DFT results

We ran r2SCAN+rVV10 on a surface O atom (bonded to 2 Ti, and to Ti of the adsorbate; 0.1 Å above the adsorbate-free surface's top heavy atom) beside the adsorbed product of the step Ti(OiPr)4 → Ti(OiPr)3* + OiPr* on clean anatase TiO2(101) surface (surface coverage 0.86 nm⁻²) (remark: the product may have lower forms) and found that its shortest O–Ti bond is 2.03 angstrom, its max. O-Ti bond distance is 2.06 angstrom and its distance from surface O to the bonded Ti atom of the adsorbate is 1.84 angstrom.